Simulation summary

| Compound | Space group | System | Method | Result |
|---|---|---|---|---|
| orthorhombic Ga2InN2As | Imm2 | -1.5% biaxial strain in the (001) plane | r2SCAN meta-GGA | mean density of states in a window of roughly ±0.2 eV centred on E_F 0.113 states/eV per atom; strain-induced change in total energy 3.476 meV per atom; average in-plane normal stress (+ tensile, − compressive) -2.293 GPa |
| tetragonal ZnCu2Au | P4/mmm | - | DFT-LDA | mean density of states in a window of roughly ±0.2 eV centred on E_F 0.306 states/eV per atom; average v_F 9.071 10⁵ m/s |
| tetragonal RhNb | P4/mmm | +3.6% shear strain between [100] and [001] | vdW-DF-cx | mean density of states in a window of roughly ±0.2 eV centred on E_F 0.824 states/eV per atom; average v_F 6.060 10⁵ m/s; strain-induced change in total energy 7.470 meV per atom; shear stress τ 4.188 GPa |
| orthorhombic Sc3SeO2 | Immm | - | DFT (PBEsol) | mean density of states in a window of roughly ±0.2 eV centred on E_F 0.581 states/eV per atom |